Computed values

Compound, Space group, Method, Remark, p-type Fermi surface complexity factor calculated with the HSE06 hybrid functional, HSE06 hole effective mass along the lightest direction [m_e], HSE06 hole effective mass along the heaviest direction [m_e], HSE06 minimum direct VB1–VB2 splitting near the VBM [eV], Assured valence-band Fermi surface complexity factor N_v*K* from HSE06, "Assured m*_DOS,h (HSE06) [m_e]"
Ba2YAlTe5, No. 36, HSE06, -, 0.9, 0.32, 0.95, 0.06, 0.9, 0.52
Cu2In2Te3S, No. 5, HSE06, -, 0.8, 0.33, 0.86, 0.07, 0.8, 0.43
PbHfS3, No. 62, HSE06, -, 1.8, 0.66, 1.51, 0.06, 1.8, 1.25
Ag3PS4, Pmn21, HSE06, -, 1.1, 0.55, 1.87, 0.28, 1.1, 1.01
SrZn2As2, No. 164, HSE06, -, 0.9, 0.26, 0.59, 0.08, 0.9, 0.29
IrSbS, No. 29, HSE06, -, 2.9, 0.68, 0.86, 0.08, 2.2, 1.35
HoAgTe2, P-421m, HSE06, without spin-orbit coupling, 1.0, 0.34, 0.45, 0.16, 1.0, 0.39
ZnAlAsSe, Pmn21, HSE06, -, 1.6, 0.22, 2.99, 0.04, 1.6, 0.65
CuCd2GaSe4, No. 121, HSE06, -, 1.5, 0.87, 0.98, 0.01, 1.5, 1.23
TlHoTe2, R-3m, HSE06, without spin-orbit coupling, 1.0, 0.14, 0.26, 1.03, 1.0, 0.20
HoInTe2, No. 166, HSE06, without spin-orbit coupling, 1.0, 0.11, 0.19, 1.75, 1.0, 0.15
B3 magnesium telluride, -, HSE06, -, 2.0, 0.92, 0.92, 0.00, 2.0, 1.48
wurtz-stannite Cu2MgSiSe4, -, HSE06, -, 1.2, 0.36, 1.80, 0.13, 1.2, 0.87
CuGa2AsTe2, I-4m2, HSE06, -, 0.7, 0.32, 0.49, 0.10, 0.7, 0.29
CuZn2GaS4, No. 121, HSE06, -, 1.2, 0.87, 1.01, 0.04, 1.2, 1.10
FeSbSe, No. 14, HSE06, -, 5.5, 0.39, 2.06, 0.03, 2.1, 1.28